Calculated properties

cluster of 4 iron atoms on a bare (10-10)-oriented wurtzite ZnO substrate, unreacted with the surface by PBEsol (remark: the same calculation in r2SCAN+rVV10 missed its lab check; the flat form isn't level) → relative energy of the upright or heaped isomer with respect to the flat-lying isomer 0.02 eV
Mn cluster with 2 atoms on Ag(111), unreacted with the surface by RPBE (remark: the same calculation in r2SCAN+rVV10 missed its lab check; its magnetic state differs between methods) → relative energy of the upright or heaped isomer with respect to the flat-lying isomer 0.91 eV
Rh_6 cluster on α-cristobalite SiO2(101) (4.9 NH2/nm²), unreacted with the surface by PBEsol (remark: the same calculation in r2SCAN+rVV10 missed its lab check; may include a change of the surface itself; the program warned about an electronic state; the surface is metastable, as it has a lower form; the flat form isn't level) → relative energy of the upright or heaped isomer with respect to the flat-lying isomer -0.80 eV
2-atom bismuth cluster adsorbed on the hydrogen-passivated 4H-SiC(0001) surface (one H per outermost Si), unreacted with the surface by PBEsol (remark: the same calculation in r2SCAN+rVV10 missed its lab check) → relative energy of the upright or heaped isomer with respect to the flat-lying isomer 0.00 eV
Al_3 cluster supported on a MoTe2 monolayer, unreacted with the surface by r²SCAN+rVV10 (remark: this method missed its lab check; the program warned about an electronic state; the heaped form may be barely stable, or a saddle) → relative energy of the upright or heaped isomer with respect to the flat-lying isomer 0.39 eV
a 4-atom Mg cluster on bare θ-TaN(0001), ending in Ta, unreacted with the surface by PBEsol (remark: the same calculation in r2SCAN+rVV10 missed its lab check; the heaped form may be barely stable, or a saddle) → relative energy of the upright or heaped isomer with respect to the flat-lying isomer 1.60 eV
a 6-atom Sb cluster on bare β-Si3N4(0001), unreacted with the surface by HSE06+D3(BJ)//r²SCAN+rVV10 (remark: the same calculation in r2SCAN+rVV10 missed its lab check; a larger cell may hold a lower, longer shape; the surface is metastable, as it has a lower form; the flat form isn't level) → relative energy of the upright or heaped isomer with respect to the flat-lying isomer 0.13 eV
a 2-atom Rh cluster on bare monoclinic WO3(001), unreacted with the surface by PBEsol (remark: the same calculation in r2SCAN+rVV10 missed its lab check; an atom lies within the surface) → relative energy of the upright or heaped isomer with respect to the flat-lying isomer -0.19 eV
cluster of 3 Zn atoms on adsorbate-free Si(100) in the p(2×2) buckled-dimer reconstruction, unreacted with the surface by rev-vdW-DF2 (remark: the same calculation in r2SCAN+rVV10 missed its lab check; may include a change of the surface itself) → relative energy of the upright or heaped isomer with respect to the flat-lying isomer 0.15 eV
a 4-atom Fe cluster on Co(0001), unreacted with the surface by r²SCAN+rVV10 (remark: this method missed its lab check) → relative energy of the upright or heaped isomer with respect to the flat-lying isomer 1.62 eV
cluster of 3 Sn atoms on the bare TiC(100) surface, unreacted with the surface by RPBE (remark: the same calculation in r2SCAN+rVV10 missed its lab check) → relative energy of the upright or heaped isomer with respect to the flat-lying isomer 1.71 eV
a 6-atom Mg cluster on Ru(0001), with a quarter layer of O in hcp hollows (2×2), unreacted with the surface by PBEsol (remark: the same calculation in r2SCAN+rVV10 missed its lab check; a larger cell may hold a lower, longer shape; rests on an intact structure that is metastable against reacting with the surface) → relative energy of the upright or heaped isomer with respect to the flat-lying isomer 1.94 eV
cluster of 3 Bi atoms on the bare GaN(10-10) surface, unreacted with the surface by r²SCAN+rVV10 (remark: this method missed its lab check) → relative energy of the upright or heaped isomer with respect to the flat-lying isomer 1.23 eV
a 6-atom Ti cluster on bare monoclinic HfO2(-111), unreacted with the surface by PBEsol (remark: the same calculation in r2SCAN+rVV10 missed its lab check; rests on an intact structure that is metastable against reacting with the surface; the flat form isn't level) → relative energy of the upright or heaped isomer with respect to the flat-lying isomer -1.34 eV
a 6-atom Nb cluster on bare MgO(100), unreacted with the surface by PBEsol (remark: the same calculation in r2SCAN+rVV10 missed its lab check; the program warned about an electronic state) → relative energy of the upright or heaped isomer with respect to the flat-lying isomer -1.28 eV
Ta cluster with 5 atoms on Pt(111), unreacted with the surface by r²SCAN+rVV10 (remark: this method missed its lab check; rests on an intact structure that is metastable against reacting with the surface; the program warned about an electronic state) → relative energy of the upright or heaped isomer with respect to the flat-lying isomer 0.68 eV